LuGa (space group Cmcm) | r2SCAN meta-GGA | atomic volume 22.0 Å³/atom